DFT results

added fluorine atom in amorphous TiSi, in one cell, at the highest saddle of the easiest endless path, with nearby atoms Ti 1.97, Si 2.22, Ti 2.33 Å away by r2SCAN meta-GGA (remark: a learned potential made the glass) => imaginary vibrational frequency of F in the fixed host (lowest of three modes) 173 cm⁻¹, frequency of the second-lowest of the three fluorine vibrational modes with the host held fixed 150 cm⁻¹, frequency of the highest of three localized F vibrations with the host held fixed 388 cm⁻¹